Q: What does RPBE give for a single Ag atom adsorbed on the bare Ta-terminated θ-TaN(0001) surface (before reaction with the surface) (remark: the same calculation in r2SCAN+rVV10 missed its lab check)?
A: The energy gain on adsorption of an isolated atom, E(slab) + E(free atom) − E(adatom/slab) is 2.59 eV.

Task: estimate the rev-vdW-DF2 result for a single Ti adatom on Si(100)-(2×1), with one H on each dimer atom (including any reaction with the surface) (remark: the same calculation in r2SCAN+rVV10 missed its lab check; an atom lies within the surface; it reacts with the surface, and a lower structure may well be missing).
Answer: energy gain on adsorption of an isolated atom, E(slab) + E(free atom) − E(adatom/slab) 3.32 eV

Q: What does HSE06+D3(BJ)//r²SCAN+rVV10 give for a single Co adatom on bare Ge(100), with buckled dimers (p(2×2)) (including any reaction with the surface) (remark: the same calculation in r2SCAN+rVV10 missed its lab check; an atom lies within the surface; it reacts with the surface, and a lower structure may well be missing)?
A: The energy gain on adsorption of an isolated atom, E(slab) + E(free atom) − E(adatom/slab) is 1.57 eV.

Q: What does GGA-PBEsol give for a single rhodium adatom on the (111) surface of TiN with a full monolayer of oxygen where the next nitrogen layer would be (before reaction with the surface) (remark: the same calculation in r2SCAN+rVV10 missed its lab check; an idealized termination)?
A: The energy gain on adsorption of an isolated atom, E(slab) + E(free atom) − E(adatom/slab) is 3.28 eV.

Q: What does GGA-PBEsol give for a single Mo adatom on Si0.5Ge0.5(100)-(2×1), with one H on each dimer atom (including any reaction with the surface) (remark: the same calculation in r2SCAN+rVV10 missed its lab check; an atom lies within the surface; it reacts with the surface, and a lower structure may well be missing)?
A: The energy gain on adsorption of an isolated atom, E(slab) + E(free atom) − E(adatom/slab) is 3.78 eV.

Q: What does rev-vdW-DF2 give for a single Sn adatom on α-cristobalite SiO2(101) with 4.9 F per nm² (before reaction with the surface) (remark: the same calculation in r2SCAN+rVV10 missed its lab check; the program warned about an electronic state)?
A: The energy gain on adsorption of an isolated atom, E(slab) + E(free atom) − E(adatom/slab) is 0.26 eV.

Q: What does rev-vdW-DF2 give for a single Ir adatom on β-Si3N4(10-10) with 4.5 NH2 and 4.5 NH per nm² (before reaction with the surface) (remark: the same calculation in r2SCAN+rVV10 missed its lab check; an atom lies within the surface; rests on an intact structure that is metastable against reacting with the surface)?
A: The energy gain on adsorption of an isolated atom, E(slab) + E(free atom) − E(adatom/slab) is 2.71 eV.

Q: What does GGA-PBEsol give for a single Ti atom adsorbed on Mo(110) (before reaction with the surface) (remark: the same calculation in r2SCAN+rVV10 missed its lab check)?
A: The energy gain on adsorption of an isolated atom, E(slab) + E(free atom) − E(adatom/slab) is 5.64 eV.

Task: estimate the GGA-PBEsol result for a single Ir adatom on Ru(0001), with a quarter layer of O in hcp hollows (2×2) (including any reaction with the surface) (remark: the same calculation in r2SCAN+rVV10 missed its lab check; it reacts with the surface, and a lower structure may well be missing).
Answer: energy gain on adsorption of an isolated atom, E(slab) + E(free atom) − E(adatom/slab) 5.75 eV

Task: estimate the r²SCAN+rVV10 result for a single Pd atom adsorbed on Cu(111) (before reaction with the surface) (remark: this method missed its lab check).
Answer: energy gain on adsorption of an isolated atom, E(slab) + E(free atom) − E(adatom/slab) 3.55 eV

Q: What does HSE06+D3(BJ)//r²SCAN+rVV10 give for an isolated In atom on a single WSe2 layer (before reaction with the surface) (remark: the same calculation in r2SCAN+rVV10 missed its lab check)?
A: The energy gain on adsorption of an isolated atom, E(slab) + E(free atom) − E(adatom/slab) is 1.10 eV.

Q: What does GGA-PBEsol give for an isolated Ag atom on a single MoS2 layer (before reaction with the surface) (remark: the same calculation in r2SCAN+rVV10 missed its lab check)?
A: The energy gain on adsorption of an isolated atom, E(slab) + E(free atom) − E(adatom/slab) is 0.82 eV.

Task: estimate the rev-vdW-DF2 result for a single Ta adatom on monolayer 1T-HfS2 (unreacted with the surface) (remark: the same calculation in r2SCAN+rVV10 missed its lab check).
Answer: energy gain on adsorption of an isolated atom, E(slab) + E(free atom) − E(adatom/slab) 5.47 eV

Q: What does r²SCAN+rVV10 give for a single Ir adatom on hydroxylated α-Al2O3(0001), with 15.3 bridging OH per nm² (before reaction with the surface) (remark: this method missed its lab check)?
A: The energy gain on adsorption of an isolated atom, E(slab) + E(free atom) − E(adatom/slab) is 1.40 eV.

Task: estimate the RPBE result for a lone Ru adatom on the bare (010) face of NiSi (space group No. 62 in the Pnma setting, b shortest) (allowing chemical reaction with the surface) (remark: the same calculation in r2SCAN+rVV10 missed its lab check; it reacts with the surface, and a lower structure may well be missing; the thin slab distorts; the surface is metastable, as it has a lower form).
Answer: energy gain on adsorption of an isolated atom, E(slab) + E(free atom) − E(adatom/slab) 6.34 eV

Q: What does GGA-PBEsol give for a single Mn adatom on monolayer WS2 (unreacted with the surface) (remark: the same calculation in r2SCAN+rVV10 missed its lab check)?
A: The energy gain on adsorption of an isolated atom, E(slab) + E(free atom) − E(adatom/slab) is 1.02 eV.

Q: What does r²SCAN+rVV10 give for Mo on 1L 1T-PtSe2 (one adsorbed atom) (before reaction with the surface) (remark: this method missed its lab check; rests on an intact structure that is metastable against reacting with the surface)?
A: The energy gain on adsorption of an isolated atom, E(slab) + E(free atom) − E(adatom/slab) is 1.63 eV.

Q: What does GGA-PBEsol give for an isolated Mo atom on a single MoTe2 layer (before reaction with the surface) (remark: the same calculation in r2SCAN+rVV10 missed its lab check; an atom lies within the surface)?
A: The energy gain on adsorption of an isolated atom, E(slab) + E(free atom) − E(adatom/slab) is 4.11 eV.